{"compound": "NbCo3NiAg", "space_group": "Cc", "method": "PBEsol+DMFT", "largest local d moment surviving at long times in the paramagnet [μ_B]": 0.436, "maximum instantaneous local moment of a d shell [μ_B]": 1.760, "quasiparticle mass enhancement": 1.679}